First-principles data

Task: estimate the DD-PBE0 on HSE06 geometries result for Cu on Si's site in α-quartz SiO2 (P3221) (charge +1, spin 2, about C2 symmetry, nucleus: O with 1 Si at 1.65 Å and 1 Cu at 1.74 Å, 1.74 Å from the atom with the most spin, mean of 2 alike) (remark: a lower, rearranged state exists).
Answer: isotropic hyperfine parameter a for ¹⁷O -18.3 MHz, ¹⁷O dipolar hyperfine coupling T (A∥ = a_iso + 2T) -15.0 MHz, eQV_zz/h at the ¹⁷O nucleus 5.77 MHz and N↑ − N↓ in the atom's Voronoi cell 0.474 electrons

Q: What does DD-PBE0 on HSE06 geometries give for a nearest-neighbor Ge(Al)–H(i) pair in corundum (Al2O3) (charge +1, spin 1/2, about C1 symmetry, nucleus: O with 3 Al at 1.85 to 1.96 Å and 1 Ge at 2.14 Å, 2.14 Å from the atom with the most spin) (remark: this charge is never the stable one)?
A: The isotropic hyperfine parameter a for ¹⁷O is -71.6 MHz, the ¹⁷O dipolar hyperfine coupling T (A∥ = a_iso + 2T) is -14.1 MHz, the eQV_zz/h at the ¹⁷O nucleus is 2.35 MHz and the N↑ − N↓ in the atom's Voronoi cell is 0.084 electrons.

Task: estimate the DD-PBE0 on HSE06 geometries result for a nearest-neighbor C(O)–F(i) pair in monoclinic HfO2 (charge 0, spin 1/2, on the O site with 3 Hf at a mean 2.08 Å, about C1 symmetry, nucleus: O with 3 Hf at 2.02 to 2.11 Å, 2.69 Å from the atom with the most spin) (remark: a lower, rearranged state exists).
Answer: isotropic hyperfine parameter a for ¹⁷O -8.68 MHz, ¹⁷O dipolar hyperfine coupling T (A∥ = a_iso + 2T) -2.81 MHz, eQV_zz/h at the ¹⁷O nucleus 1.32 MHz and N↑ − N↓ in the atom's Voronoi cell 0.017 electrons

Q: What does HSE06 give for the La(Zr) defect in HfZrO4 (Pc) (polar orthorhombic phase, Hf and Zr in alternate (001) planes, charge +2, spin 3/2, about C1 symmetry, nucleus: O with 2 Hf at 2.09 to 2.32 Å, 1 Zr at 2.26 Å and 1 O at 2.29 Å, 2.81 Å from the atom with the most spin) (remark: a lower, rearranged state exists; the ground state is unsure; the defect's images may have set the spin's place)?
A: The isotropic hyperfine parameter a for ¹⁷O is -16.7 MHz, the ¹⁷O dipolar hyperfine coupling T (A∥ = a_iso + 2T) is -30.2 MHz, the eQV_zz/h at the ¹⁷O nucleus is -9.52 MHz, the η_EFG is 0.18, the N↑ − N↓ in the atom's Voronoi cell is 0.573 electrons and the net s-electron spin within the atom's projector augmented-wave sphere is 0.010 electrons.

Q: What does DD-PBE0 on HSE06 geometries give for a nearest-neighbor F(O)–v(Ga) pair in monoclinic Ga2O3 (charge 0, spin 1, on the Ga site with 4 O at a mean 1.84 Å and the O site with 3 Ga at a mean 1.91 Å, about C1 symmetry, nucleus: O with 3 Ga at 1.86 to 2.01 Å, 4.91 Å from the atom with the most spin)?
A: The isotropic hyperfine parameter a for ¹⁷O is -28.2 MHz, the ¹⁷O dipolar hyperfine coupling T (A∥ = a_iso + 2T) is -40.5 MHz and the N↑ − N↓ in the atom's Voronoi cell is 0.498 electrons.

Task: estimate the PBEsol on HSE06 geometries result for the S(O) defect in InGaZnO4 (P2/m) (Ga and Zn ordered in rows, charge +1, spin 1/2, on the O site with 2 Ga and 2 Zn at a mean 2.03 Å, about Cs symmetry, nucleus: O with 1 Ga at 1.87 Å and 2 Zn at 1.99 to 2.00 Å, 2.78 Å from the atom with the most spin, mean of 2 alike) (remark: this charge is never the stable one).
Answer: isotropic hyperfine parameter a for ¹⁷O -20.5 MHz, ¹⁷O dipolar hyperfine coupling T (A∥ = a_iso + 2T) -14.0 MHz, eQV_zz/h at the ¹⁷O nucleus 3.54 MHz and N↑ − N↓ in the atom's Voronoi cell 0.087 electrons